Computed values

rhombohedral ordered HfAs0.5P0.5 (#166), point defect W_Hf, 1 out of 32 by r2SCAN → substitution energy 3.1 eV
orthorhombic SrB4O7 (#31), point defect Ge_B (site 2 of 2), 1 out of 16 by HSE06 → lattice constant a 10.96 Å, lattice constant b 4.438 Å, lattice constant c 4.291 Å, mean distance from the doped site to its 4 nearest neighbours 1.847 Å, change in volume per atom 3.935 %
monoclinic Al8CuRh2 (#12) by r2SCAN+rVV10+SOC → density of states within about 0.4 eV of the Fermi level 0.277 states/eV per atom
SnO2, point defect In_Sn in a sheet, 1 out of 12 by r2SCAN → substitution energy 2.4 eV
SiTe (C2) by HSE06+D3 → lattice constant a 8.741 Å, lattice constant b 4.069 Å, lattice constant c 7.420 Å, density 4.156 g/cm³, mean distance to the nearest neighbour 2.450 Å, β of the conventional cell 109.5 °
monoclinic NbHf4S10 (#12) by rVV10 → density of states within about 0.4 eV of the Fermi level 0.288 states/eV per atom, shear modulus (Hill average) 26.53 GPa, Young's modulus (Hill average) 65.48 GPa, Poisson's ratio (Hill average) 0.234
tetragonal RuSrO3 (#140) by HSEsol → largest spin moment on one atom 1.260 μB; vs experimental value: RuSrO3 (perovskite, Pnma): ordered moment = 1.4 μB (for Ru, neutron diffraction)
trigonal Pt7Rh2 (#162) by r2SCAN+D3(BJ)-ATM → density of states within about 0.4 eV of the Fermi level 1.515 states/eV per atom
rhombohedral Pd3Co2 (#166) by PBEsol → lowest optical phonon at the zone centre (negative if imaginary) 63.95 cm⁻¹
Co2ZrSi2 (I4/mmm), In substituting for Co, 1 in 10 by HISS → density of states within about 0.4 eV of the Fermi level 0.307 states/eV per atom
tetragonal ordered Hf0.2Zr0.8C (#139), point defect C_i^0, 50-atom supercell, referenced to the pure elements by PET-MAD-S 1.6 (machine-learned potential) → formation energy 2.9 eV
tetragonal AuPdV (#107) by r2SCAN → density of states within about 0.2 eV of the Fermi level 0.988 states/eV per atom, mean Fermi velocity 3.329 10⁵ m/s